Formula  Space group  System  Method  Remark  Result
Ba₃CaSr₂Fe₂O₁₂  P4̄  -  MS-PBEl  doubtful: it includes the strain energy of another functional's geometry  enthalpy of formation -2.00 eV/atom
Sc₂NbB₆  P6/mmm  C atom occupying a B lattice site, 8.33% C doping  r2SCAN  -  length of lattice vector a 5.334 Å; c-axis lattice parameter 3.469 Å; ⟨d_NN⟩ (dopant site, 3-fold coordination) 1.725 Å; relative variation of the volume per atom -1.530 %
La2Ag2SiSn  P3m1  -  PBEsol  -  N(E) within ~0.2 eV of E_F 0.206 states/eV per atom; G_VRH 39.35 GPa; E_VRH 100.5 GPa; elastic stiffness c11 146.2 GPa; elastic stiffness c12 65.67 GPa; elastic stiffness c13 53.33 GPa
TiMo3  Cmmm  neutral Mo vacancy (next to 6 Mo and 2 Ti), 36-atom cell  HSE06  -  N(E) within ~0.4 eV of E_F 0.702 states/eV per atom
Al5P3Sb2  Imm2  (100) surface, 8.1 Å film  HSE06  -  average nearest-neighbor distance 2.401 Å; film thickness (nucleus to nucleus) 7.125 Å; shortest interatomic distance 2.318 Å
RuRh2Pt  I4/mmm  (100) surface, 5.7 Å film  HISS+SOC  -  N(E) within ~0.2 eV of E_F 0.801 states/eV per atom
ReWCr₁₀  P1̄  -  HISS+SOC  -  volume per atom 11.9 Å3/atom
Mo₂S₂SeTe  C2/m  free-standing 2D crystal, 3-layer  r²SCAN+rVV10  -  CBM effective mass 0.61 m_0
Sc₆Ru₃Ir₂  Immm  -  r2SCAN  -  calculated energy gap 0.00 eV
Cs3ClBr2  P-3m1  (10-10) surface, 17.4 Å film  HISS  -  E_vac − E_CBM 0.83 eV
TiMoCN  P3̄m1  neutral missing Ti atom (next to 6 N), vs. pure elements, 32 atoms/cell  PBEsol  -  formation enthalpy 3.01 eV
TiW₅Cu₂  P4̄m2  -  EAM (force field)  -  volume per atom 15.8 Å3/atom
InGa₂As₂Sb  Cm  neutral missing Ga atom (next to 3 As and 1 Sb), vs. pure elements, 36 atoms/cell  r2SCAN  -  formation enthalpy 3.23 eV
YbPdPb  P6̄2m  (101̄0) facet, d_slab = 6.8 Å  BEEF-vdW  -  vacuum work function 3.50 eV
Hf₅MoN₆  P6̄2m  (101̄0) facet, d_slab = 13.8 Å  rev-vdW-DF2  -  N(E) within ~0.2 eV of E_F 0.431 states/eV per atom
Cs4CdNi3F12  R-3m  Fe substituting for Ni (site 1 of 2), 1 in 6  r²SCAN+rVV10  -  total magnetization of the cell 14 μB; maximum site-projected spin moment 3.607 μB
PtCd₃Ag  Cm  -  SOGGA  doubtful: it includes the strain energy of another functional's geometry  ΔE_mix vs. I4/m PtAg₄ and I4/m PtCd₄ -49.36 meV atom⁻¹
NaCrSe₂  R3m  Cl atom occupying a Se lattice site (site 2 of 2), substituted fraction x = 1/14  HSE06  doubtful: it includes the strain energy of another functional's geometry  energy of substitution -0.02 eV
AgCu₂Al  P4mm  neutral Ag-on-Cu antisite (8-fold site), supercell of 32 atoms  r²SCAN+SOC  -  N(E) within ~0.4 eV of E_F 0.252 states/eV per atom
Ta₂V  P4/mmm  -  MACE-MPA-0 (machine-learned potential)  -  bulk modulus K 188 GPa
Ti₃Cu₄Al₂  P3̄m1  -  PBEsol+DMFT  -  maximum long-time d-shell magnetic moment in the paramagnetic phase 0.474 μB; instantaneous d-shell moment (maximum over sites) 1.704 μB; quasi-particle mass in units of the bare band mass 1.423
RuIr2Si2  P-3m1  Pd substituting for Ir, 1 in 12  optB88-vdW  doubtful: it includes the strain energy of another functional's geometry  energy of substitution -0.09 eV
BaRuZnP  -  slab model of the (100) surface, thickness: approx. 8 Å, indexing: ordered cell, substitution: Fe for outermost Ru  PBEsol  -  net magnetization 0.13 μB per atom
As₂S₂Se  -  free-standing 2D crystal  optB86b-vdW  -  calculated maximum bandgap in the neighbourhood of the Fermi energy 2.030 eV; calculated energy gap between occupied and unoccupied states 2.030 eV